Calculated properties

SrLaPt2Ge4 in Amm2, orthorhombic; r²SCAN; Fermi-level DOS including spin-orbit effects: 0.38 per eV per atom
Sc2Re3Si4 in P41212, tetragonal; r²SCAN; Fermi-level DOS including spin-orbit effects: 0.27 per eV per atom
AuIn in P63/mmc, hexagonal; r²SCAN; Fermi-level DOS including spin-orbit effects: 0.42 per eV per atom
Ag4AuZn2 in Pbam; r²SCAN; Fermi-level DOS including spin-orbit effects: 0.29 per eV per atom